{"formula": "PtCuBe4", "sg": "F-43m", "xc": "r²SCAN", "net spin moment [μB per atom]": 0.00}
{"formula": "Th3InC", "sg": "Pm-3m", "xc": "PBEsol", "net spin moment [μB per atom]": 0.00}
{"formula": "Sn2InTlS4", "sg": "P2/m", "xc": "r2SCAN+rVV10", "net spin moment [μB per atom]": 0.00}
{"formula": "HAsO2", "sg": "Pc", "xc": "r2SCAN+D4", "net spin moment [μB per atom]": 0.00}
{"formula": "rosiaite (PbSb2O6)", "xc": "r2SCAN+rVV10", "net spin moment [μB per atom]": 0.00}
{"formula": "Tl3BS3", "sg": "P21/m", "xc": "r²SCAN", "net spin moment [μB per atom]": 0.00}
{"formula": "K2BeC2N4", "sg": "I-42d", "xc": "r²SCAN", "net spin moment [μB per atom]": 0.00}
{"formula": "Pb2Na3Cl7", "sg": "Cm", "xc": "PBEsol", "net spin moment [μB per atom]": 0.00}
{"formula": "CaNa2TeBr2", "sg": "I4/mmm", "xc": "r2SCAN+rVV10", "net spin moment [μB per atom]": 0.00}
{"formula": "CdZnBe2Te4", "sg": "I-4", "xc": "vdW-DF3-opt2", "net spin moment [μB per atom]": 0.00}
{"formula": "TiCs2P2", "sg": "Ibam", "xc": "r²SCAN", "net spin moment [μB per atom]": 0.00}
{"formula": "MoZn2", "sg": "Fd-3m", "xc": "r²SCAN", "net spin moment [μB per atom]": 0.00}
{"formula": "MgTl2Cl2F2", "sg": "I4/mmm", "xc": "r2SCAN+rVV10", "net spin moment [μB per atom]": 0.00}
{"formula": "TiSnS2", "sg": "R-3m", "xc": "r²SCAN", "net spin moment [μB per atom]": 0.00}
{"formula": "ordered Hf0.5Zr0.5S3", "sg": "Pm", "xc": "HSE06+D3", "net spin moment [μB per atom]": 0.00}
{"formula": "Li2CuZn3", "sg": "P-3m1", "xc": "r²SCAN", "net spin moment [μB per atom]": 0.00}
{"formula": "RuCuO2", "sg": "R-3m", "xc": "r²SCAN", "remark": "the magnetic order is undecided", "net spin moment [μB per atom]": 0.25}
{"formula": "AuBaGe", "sg": "Imm2", "xc": "PBEsol", "net spin moment [μB per atom]": 0.00}
{"formula": "MgScO4B", "sg": "P21/m", "xc": "r²SCAN", "net spin moment [μB per atom]": 0.00}
{"formula": "Ag3Na3P2", "sg": "R-3m", "xc": "r2SCAN+rVV10", "net spin moment [μB per atom]": 0.00}
{"formula": "Mo2LaRbO8", "sg": "P4/nnc", "xc": "r²SCAN", "net spin moment [μB per atom]": 0.00}
{"formula": "NbTi2GeC2", "sg": "P63/mmc", "xc": "r²SCAN", "net spin moment [μB per atom]": 0.00}
{"formula": "alpha-K2Te2", "xc": "r2SCAN+rVV10", "net spin moment [μB per atom]": 0.00}
{"formula": "ordered Cs0.5Na0.5VO3", "sg": "C2/c", "xc": "r²SCAN", "net spin moment [μB per atom]": 0.00}